Computed values

r²SCAN+rVV10 predicts that the reaction Al* + 3 F* + 3 Hdmae(g) → Al vacancy + Al(dmae)3(g) + 3 HF(g) (dmae = 2-dimethylaminoethoxide) at a top Al atom (originally bonded to 5 F) on α-AlF3(01-12) at its fivefold site (1.92 nm² cell) (remark: this method missed its lab check on which materials etch) has an overall ΔE per removed atom of 5.46 eV. r²SCAN on r²SCAN+rVV10 geometries gives reacted HCl (split into Cl (on Si) and H (on N)) on pristine β-Si3N4(10-10) (adsorption density 0.76 nm⁻²) (remark: other products may be lower) a ΔE_vac relative to the adsorbate-free surface of -0.14 eV. harmonic transition-state theory on optB88-vdW//rev-vdW-DF2 gives the reaction Ir(cod)(Cp)* + O* → Ir(Cp)* + cyclo[CH(O)CH2CH2CHCHCH2CH2CH]* on Ir(100) (cod: 1,5-cyclooctadiene) (remark: the same calculation in rev-vdW-DF2 missed its lab check on barriers; the path may rise further; only an estimate, as no saddle converged) a log10 of the forward rate coefficient in s⁻¹ per surface site at 200 °C, for unit coverages of the reactants of -6.0, a log10 of the forward rate coefficient in s⁻¹ per surface site at 300 °C, for unit coverages of the reactants of -2.7, a log10 of the forward rate coefficient in s⁻¹ per surface site at 400 °C, for unit coverages of the reactants of -0.3 and a common logarithm of the rate constant of the back reaction in s⁻¹ per site, at 300 °C and unit coverages of -25.7. DFT-HSE06 gives a substitutional Se impurity at the O site (SeO) in zircon-type hafnium silicate (remark: an unsure finite-size correction; the host's gap may be too narrow) a (6+/4+) transition level above the valence band of 1.35 eV and a (6+/4+) transition level below the conduction band of 5.90 eV. DFT-r2SCAN predicts that oxygen interstitial near the interface between monoclinic ZrO2(001) and amorphous SiO2 (2.4 Å into the monoclinic ZrO2 from interface 1, bonded to 1 O at charge +2, bonded to 1 Si + 1 Zr at charge -2) (remark: one site in one model; includes a wider rearrangement of the stack; the defect moves or rebonds away from this site; not converged with the cell's size; its depth differs with its charge; the same calculation in HSE06 missed its lab check) has a thermodynamic transition level ε(+2/0) referenced to the valence band maximum of monoclinic ZrO2 of 1.38 eV. DFT-r2SCAN predicts that a substitutional Si impurity at the Sb site adjacent to a Sb-site vacancy (SiSb–VSb) in gallium antimonide (charge 0, C1 symmetry, local vibrational mode: the highest of 3) has a mode frequency (harmonic) of 373 cm^-1, a harmonic mode frequency ω (64-site supercell, Brillouin zone sampled at one point) of 378 cm^-1 and an ω_harm (defect ²⁸Si → ³⁰Si) of 363 cm^-1. r²SCAN on r²SCAN+rVV10 geometries predicts that an I atom (bonded to Ti, and to Ru of the surface; one of 2 alike) of intact adsorbed TiI4 on bare Ru(0001) surface (adsorption density 0.99 nm⁻²) (remark: partly dissociated, with a bond stretched by over 18%; at best metastable, as a reacted form is lower) has a ground-state q_Bader(I) of -0.44 e, an I Bader charge (core-hole state, incl. hole charge) of -0.01 e and a Bader electrons gained by the adsorbate upon core-hole creation (overestimates the charge transfer) of 0.73. r²SCAN+rVV10 gives the reaction GaCH3(g) → GaCH3* (adsorption of a growth species) on H-terminated InN(000-1) (3/4 ML H, 1.30 nm² supercell) (remark: not checked against measurements) an adsorption energy E_ads (negative if bound) of -1.65 eV.